{"formula": "BiFe2GaPr", "sg": "I4mm", "xc": "LDA", "mass density [g cm⁻³]": 9.538, "nearest-neighbor distance averaged over all atoms [Å]": 2.520, "lattice parameter along the a axis [Å]": 4.127, "lattice parameter c [Å]": 10.86, "average of the 4 shortest interatomic distances from the Bi site [Å]": 2.543}